First-principles data

When BeCu₂PbS₄ (I-42m) is calculated with DFT (PBEsol), the enthalpy of formation is -0.44 eV/atom. We ran optPBE-vdW on SrV₂O₄ (Cmcm) (remark: doubtful: it includes the strain energy of another functional's geometry) and found that its enthalpy of formation is -2.63 eV/atom. When NbSi₃C₄ (R3m) is calculated with DFT (PBEsol), the enthalpy of formation is -0.04 eV/atom. When W2RhAl3 (R-3m) is calculated with r2SCAN meta-GGA, the enthalpy of formation is -0.38 eV/atom. When SiGeO4 (I-4) is calculated with HSE06 hybrid DFT, the enthalpy of formation is -2.35 eV/atom. When LiBa2CuO4 (P4/mmm) is calculated with DFT (PBEsol), the enthalpy of formation is -1.93 eV/atom. We ran r2SCAN meta-GGA on Cs₂KCrBrCl₅ (I4mm) and found that its enthalpy of formation is -1.97 eV/atom. When Mn₂Ni₉Sb (P4/mmm) is calculated with DFT (PBEsol), the enthalpy of formation is -0.10 eV/atom.